FeCoO₂ in P2/m, -2.25% biaxial strain in the (100) plane / PBEsol / net magnetization: 0.00 μB per atom
Mg₂AsI in R3m / PBE+D3(BJ) (remark: doubtful) / average ε∞: 6.228 / long-wavelength index of refraction (isotropic average): 2.496